First-principles data

rhombohedral Cu2Ag7 (space group #148), (10-11) slab, thickness t = 8.3 Å
functional: r2SCAN
surface energy γ: 1.13 J m⁻²

Ga3CoZr2, slab model of the (10-10) surface, approximately 9 Å thick, indexed in the ordered unit cell, with Si on the outermost Ga sites
functional: LDA
density of states within about 0.2 eV of the Fermi energy: 0.924 states/eV per atom

SrNi2ZnF8 (space group Cmmm), (100) surface, 10.2 Å film
functional: HSE06
ionization potential (IP): 9.04 eV

InSbS (space group Cm), sheet, 1 layer
functional: r2SCAN
remark: doubtful: it includes the strain energy of another functional's geometry
formation energy: -0.34 eV atom⁻¹

Hg2SeTe (space group I-42d), (110) surface, 6.7 Å film
functional: LDA
remark: doubtful: it includes the strain energy of another functional's geometry
surface energy γ: 0.29 J m⁻²

monoclinic ZrCl2I2 (space group #15)
functional: HSE06+D3
theoretical energy gap: 3.26 eV

trigonal ZrAgCsF6 (space group #149), neutral Cs vacancy defect (Vac(Cs)), 54-atom supercell, elemental reference states
functional: r2SCAN+D3(BJ)-ATM
formation energy E_f: 5.97 eV

monoclinic V2SnPtSe8 (space group #12), atomically thin sheet, 1L
functional: PBEsol+DMFT
largest paramagnetic-state d-shell local moment at long times: 1.147 μB
highest instantaneous on-site magnetic moment of the d electrons: 2.043 μB
effective mass enhancement: 2.082